When the reaction MoCl4* + H2 → MoHCl3* + HCl on methylated amorphous SiO2 (a model of SiOCH), with 2.8 Si-CH3 and 1.4 OH per nm², carrying the product of O-H* + MoCl5 → O-MoCl4* + HCl (1.45 nm² cell, gas at 10 Pa) is calculated with transition-state theory on r2SCAN+rVV10 (remark: not checked against measurements; from a constrained structure, not a true saddle; one patch of a glass that a learned potential made; the reference surface relaxed to a lower form; the slab may have a lower form; with estimated vibrations), the Arrhenius activation energy of the reaction from the adsorbed state (250 °C) is 0.74 eV, the log10 of the prefactor of the reaction from the adsorbed state in s⁻¹ (250 °C) is 10.7, the log10 of the rate constant of the reaction from the adsorbed state in s⁻¹ (250 °C) is 3.6 and the log10 of the reaction probability per collision (250 °C) is -8.9.